DFT results

Task: estimate the DFT-r2SCAN result for the (11-20) surface of ordered Ge0.75Si0.25 (space group R3m) (9.8-Å-thick slab passivated with hydrogen).
Answer: E_vac − E_CBM 3.30 eV

Q: What does DFT-PBE give for the (11-20) surface of ordered In0.5Al0.5Sb (space group R3m) (d_slab = 11.2 Å)?
A: The E_vac − E_CBM is 3.94 eV.

Q: What does SCAN give for the (110) surface of MgGeP2 (space group I-42d) (d_slab = 4.1 Å)?
A: The E_vac − E_CBM is 4.35 eV.

Q: What does rSCAN give for the (11-20) surface of ordered Si0.5Ge0.25Sn0.25 (space group P3m1) (4.1-Å-thick slab passivated with hydrogen)?
A: The E_vac − E_CBM is 2.92 eV.

Task: estimate the r2SCAN+D3(BJ) result for the (11-20) surface of In2Ga3As5 (space group R3m) (6.2 Å film).
Answer: E_vac − E_CBM 4.63 eV

Q: What does PBE+D3(BJ) give for a 2D sheet of ordered GaTe0.5Se0.5 (space group P3m1) (3-layer stack) (remark: doubtful)?
A: The E_vac − E_CBM is 4.39 eV.

Q: What does DFT-PBEsol give for the (010) surface of Sc3AlN4 (space group C2/m) (7.7 Å film)?
A: The E_vac − E_CBM is 2.94 eV.

Q: What does DFT-PBE give for the (010) surface of Cu2GeSe3 (space group Cc) (d_slab = 17.9 Å)?
A: The E_vac − E_CBM is 4.71 eV.

Q: What does revPBE give for a sheet of WMoS4?
A: The E_vac − E_CBM is 4.06 eV.

Q: What does DFT-HSE06 give for a sheet of InGaSSe (remark: doubtful)?
A: The E_vac − E_CBM is 3.86 eV.

Q: What does DFT (LDA) give for a sheet of β-GaSe (space group P63/mmc) (1 layer)?
A: The E_vac − E_CBM is 4.03 eV.
Experimentally, GaSe (phase not stated) has an electron affinity of 3.35 eV.

Q: What does DFT-PBE give for the (010) surface of Ta2AgLiTe6 (space group C2/m) (d_slab = 3.7 Å)?
A: The E_vac − E_CBM is 4.41 eV.

Q: What does DFT-r2SCAN give for the (11-20) surface of BeZn2S3 (space group P3m1) (7.3 Å film)?
A: The E_vac − E_CBM is 2.91 eV.

Q: What does DFT (LDA) give for a 2D sheet of MoTiTe2Se2?
A: The E_vac − E_CBM is 5.26 eV.

Q: What does LAK give for the (001) surface of scheelite-type YAsO4 (d_slab = 11.1 Å)?
A: The E_vac − E_CBM is 3.06 eV.

Task: estimate the HSE03 result for the (11-20) surface of In2AlSb2As (space group P3m1) (8.9 Å film).
Answer: E_vac − E_CBM 3.80 eV

Q: What does DFT-HSE06 give for a 2D sheet of tetragonal AgI (space group P4/nmm) (2-layer stack)?
A: The E_vac − E_CBM is 3.50 eV.

Task: estimate the MS2 result for a sheet of Ge4H (with F for the outermost H).
Answer: E_vac − E_CBM 6.78 eV

Q: What does DFT-PBEsol give for the (100) surface of Zr4CP4 (space group I4/mmm) (d_slab = 4.6 Å)?
A: The E_vac − E_CBM is 3.79 eV.

Task: estimate the DFT-PBE result for the (110) surface of chalcopyrite GaCuSe2 (space group I-42d) (d_slab = 6.0 Å).
Answer: E_vac − E_CBM 4.55 eV
Measurements on GaCuSe2 (I-42d) find an electron affinity of 4 eV.

Task: estimate the DFT-r2SCAN result for the (11-20) surface of GaAlN2 (space group P3m1) (6.3 Å film).
Answer: E_vac − E_CBM 3.31 eV

Task: estimate the DFT-PBE result for the (11-20) surface of Al2NP (space group P3m1) (3.5 Å film).
Answer: E_vac − E_CBM 3.08 eV

Q: What does DFT (LDA) give for a 2D sheet of BP (space group P6_3/mmc) (1L nanosheet)?
A: The E_vac − E_CBM is 4.61 eV.

Q: What does DFT-PBE give for the (11-20) surface of CeSrO3 (space group P3m1) (d_slab = 9.6 Å)?
A: The E_vac − E_CBM is 2.42 eV.

Q: What does rev-vdW-DF2 give for a 2D sheet of ordered SnS0.75Se1.25 (space group Pm) (2-layer stack) (remark: doubtful)?
A: The E_vac − E_CBM is 5.44 eV.

Q: What does DFT-PBEsol give for the (010) surface of SnSi3CGe3 (space group Cm) (d_slab = 3.8 Å)?
A: The E_vac − E_CBM is 4.30 eV.

Task: estimate the DFT-HSE06 result for the (010) surface of LuLa3O6 (space group Cm) (d_slab = 5.8 Å) (remark: doubtful: the cell's symmetry or starting geometry may have kept it from a lower structure).
Answer: E_vac − E_CBM 1.06 eV

Q: What does HSE06@PBE give for the (100) surface of Na2CsBO3 (space group Pmmn) (d_slab = 8.8 Å)?
A: The E_vac − E_CBM is 2.03 eV.

Q: What does HSE06@PBE give for a 2D sheet of ordered InBr0.5I0.5 (space group Amm2) (2-layer stack) (remark: doubtful)?
A: The E_vac − E_CBM is 2.99 eV.

Task: estimate the DFT-PBE result for the (010) surface of AlTlPAs (space group Pm) (d_slab = 6.2 Å).
Answer: E_vac − E_CBM 4.49 eV

Q: What does DFT-PBE give for the (11-20) surface of In2PAs (space group R3m) (8.6 Å film)?
A: The E_vac − E_CBM is 4.07 eV.

Q: What does DFT-PBE give for the (110) surface of chalcopyrite AlCuS2 (space group I-42d) (d_slab = 9.4 Å)?
A: The E_vac − E_CBM is 4.05 eV.